Simulation summary

InGaZnO4 (amorphous, low density, 4.75 g/cm³), O atom (bonded to 1 In and 2 Zn; 3.37 Å from the defect) at an O vacancy (charge +2; the missing O was bonded to 1 In and 2 Zn; nearest metals In at 2.3 Å, Zn at 2.5 Å, Zn at 2.8 Å, Ga at 3.2 Å and Ga at 3.4 Å) | r²SCAN (remark: such values missed their lab check; a learned potential made the glass) | nuclear quadrupole coupling constant C_Q of ¹⁷O: 5.96 MHz | quadrupole asymmetry parameter η: 0.14